Simulation summary

When missing O atom with 2 F atoms added, near the boundary of amorphous HfO2 on amorphous In2O3 (a-In2O3 side of interface 1, d = 6.5 Å) is calculated with HISS (remark: one site in one model; shallow levels aren't counted), the stable charge with the Fermi level at the VBM of amorphous In2O3 is 1 e and the stable charge with the Fermi level at the CBM of amorphous In2O3 is 0.00 e.